Computed values

Formula & Symmetry & System & Theory & Remark & Formation energy [eV] \\
\hline
Au$_2$Ag$_2$SnBi & I4mm, no. 107 & neutral point defect Sn$_{Bi}$, 30-atom cell, chemical potentials of the pure elements & r2SCAN+SOC & doubtful: it includes the strain energy of another functional's geometry & -0.36 \\
YTi$_2$Rh$_2$ & I4/mmm, no. 139 & neutral point defect Ti$_{Rh}$, 25-atom cell, chemical potentials of the pure elements & BLYP & doubtful: it includes the strain energy of another functional's geometry & 2.80 \\
Cd$_3$ZnSn$_2$O$_8$ & Pm, no. 6 & neutral point defect V$_{Sn}$ (site 1 of 2), 28-atom cell, chemical potentials of the pure elements & HSE06 & doubtful: it includes the strain energy of another functional's geometry & 11.43 \\
In$_5$Al$_3$P$_7$As & R3m, no. 160 & neutral point defect V$_{In}$ (site 2 of 5), 64-atom cell, chemical potentials of the pure elements & PBEsol & - & 4.01 \\
AsP & - & neutral point defect V$_{As}$ in a sheet, P-rich case, periodic cell with 32 atoms & r2SCAN & doubtful: a missing or small moment may come from starting with too little spin, or none & 3.11 \\
PtNi2Sn4 & R-3m & neutral Sn vacancy (10-fold site), 28-atom cell, from the pure elements & PBEsol & - & 1.64 \\
NbPd$_{14}$Al & P4/mmm, no. 123 & neutral point defect Nb$_{Pd}$ (site 1 of 5), 32-atom cell, chemical potentials of the pure elements & r2SCAN & - & -2.17 \\
NiAg$_2$Cu$_5$ & Pmmm, no. 47 & neutral point defect V$_{Ni}$, 32-atom cell, chemical potentials of the pure elements & r2SCAN & - & 1.08 \\
NaAu3HfTe4 & P-43m & neutral Na vacancy, 36-atom cell, from the pure elements & HSE06 & doubtful: it includes the strain energy of another functional's geometry & 1.77 \\
Ta2O5 & Cmmm & neutral Ta vacancy, 28-atom cell, Ta-rich & PBEsol & doubtful & 13.54 \\
Nb$_7$Mo & P4/mmm, no. 123 & neutral point defect V$_{Nb}$ (site 4 of 4), Mo-rich case, periodic cell with 32 atoms & HSE06 & doubtful: it includes the strain energy of another functional's geometry & 4.16 \\
TiCo$_2$NiSi$_2$ & Pmn2$_1$, no. 31 & neutral point defect Ni$_{Ti}$, 24-atom cell, chemical potentials of the pure elements & HSE06 & doubtful: it includes the strain energy of another functional's geometry & 1.28 \\
SrY$_3$Zn$_4$ & P4/mmm, no. 123 & neutral point defect V$_{Sr}$, 32-atom cell, chemical potentials of the pure elements & LDA & doubtful: it includes the strain energy of another functional's geometry & 2.66 \\
Chevrel-phase Mo$_6$BiSe$_8$ & - & neutral point defect V$_{Se}$ (3-fold site), 30-atom cell, chemical potentials of the pure elements & r2SCAN+SOC & doubtful: it includes the strain energy of another functional's geometry & 2.68 \\
Mg$_{14}$ZnGa & P$\bar{6}$m2, no. 187 & neutral point defect V$_{Mg}$ (next to 10 Mg and 2 Zn), 48-atom cell, chemical potentials of the pure elements & PBEsol & doubtful & 0.64 \\
La$_2$Pd$_4$Ga$_3$Al & P$\bar{4}$m2, no. 115 & neutral point defect V$_{Pd}$ (site 3 of 3), 30-atom cell, chemical potentials of the pure elements & HSE06 & doubtful: it includes the strain energy of another functional's geometry & 2.43 \\
HfPt$_4$S$_2$Se$_8$ & P$\bar{3}$m1, no. 164 & neutral point defect V$_{Se}$ (site 4 of 4), 45-atom cell, chemical potentials of the pure elements & r2SCAN+rVV10 & doubtful: it includes the strain energy of another functional's geometry & 1.98 \\
SrBi$_2$SnO$_6$ & R3, no. 146 & neutral point defect V$_{Bi}$ (site 1 of 2), 30-atom cell, chemical potentials of the pure elements & rSCAN & doubtful: it includes the strain energy of another functional's geometry & 4.99 \\
SrCuGe & P$\bar{6}$m2, no. 187 & neutral point defect He$_{i}$, 24-atom cell, chemical potentials of the pure elements & r2SCAN+D3(BJ)-ATM+SOC & - & 0.88 \\
Hf$_2$VS$_3$Se$_3$ & P1, no. 1 & neutral point defect v$_{Hf}$ (next to 3 S and 3 Se), 36-atom cell, chemical potentials of the pure elements & r2SCAN+D3(BJ) & doubtful: it includes the strain energy of another functional's geometry & 7.20 \\
CsMgTlF$_4$ & I4mm, no. 107 & neutral point defect V$_{F}$ (2-fold site), 35-atom cell, chemical potentials of the pure elements & LDA & doubtful & 5.94 \\
Si2C & P2/m & neutral C vacancy (next to 1 C), 24-atom cell, Si-rich & LAK & doubtful: it includes the strain energy of another functional's geometry & 3.72 \\
Ti$_7$CN$_6$ & C2/m, no. 12 & neutral point defect V$_{N}$ (site 1 of 3), 42-atom cell, chemical potentials of the pure elements & r2SCAN & - & 3.06 \\
Sn3Ge8Si & Cm & neutral Sn interstitial, 36-atom cell, from the pure elements & LDA & doubtful & 2.80 \\